Computed values

| Formula | Symmetry | Functional | Remark | Computed E_gap [eV] |
|---|---|---|---|---|
| LaPd5InP2 | P4/mmm | HSE | - | 0.00 |
| NaMgIrH4 | P21/m | HSE | - | 1.65 |
| CsLiPr2S4 | Cmcm | HSE | 4f levels left out | 2.64 |
| C4H12F6N2Si | C2/c | HSE | - | 9.25 |
| LiGdS2 | R-3m | HSE | - | 2.83 |
| Ac2ZnSnO6 | P21/c | r²SCAN | - | 3.28 |
| Cs2KLuSb2 | Ibam | HSE | - | 1.92 |
| Ra2NiWO6 | Fm-3m | HSE | - | 4.48 |
| Cu2As4S3Cl2 | P21/m | r²SCAN+rVV10 | - | 1.61 |
| C8H6Br4 | P-1 | HSE | - | 3.88 |
| BaMg2Bi2 | P-3m1 | r²SCAN+rVV10 | - | 1.05 |
| ScGaBr4 | C2/m | HSE | - | 2.00 |
| Tl3CeBi3S8 | R-3m | HSE | - | 1.13 |
| PtOF2 | Pca21 | HSE | - | 2.42 |
| K2CeBr2Cl4 | C2/m | HSE | - | 3.04 |
| CoMnCrO4 | P4122 | HSE | - | 1.66 |
| LaPTe | Pnma | HSE | - | 0.00 |
| Fe2P3Se | Pm | HSE | - | 0.00 |
| Y2CuGeBi | P63/mmc | r²SCAN | - | 0.00 |
| Li3CoH6 | C2/m | HSE | - | 4.51 |
| Ag4FeF8 | C2/m | HSE | - | 0.00 |
| barium orthotellurate | Fm-3m | r²SCAN | - | 4.43 |
| Li2CuF4 | P4122 | HSE | - | 5.03 |
| BaCaSn | Pnma | HSE | - | 0.63 |
| La3Ga4Al2 | C2/m | r²SCAN | - | 0.00 |
| Ra2CrTaO6 | Fm-3m | r²SCAN+U | - | 2.68 |
| Li2AgBr3 | Imm2 | HSE | - | 4.19 |
| C2H2CuN3 | P-1 | HSE | - | 3.62 |
| HfZrCo2Sb2 | Pm | HSE | - | 1.51 |
| RbSrInO3 | Cmcm | HSE | - | 3.55 |
| Na2Pb3ThS6 | C2/m | HSE | - | 2.66 |
| CuPd2O5 | C2/c | HSE | - | 1.61 |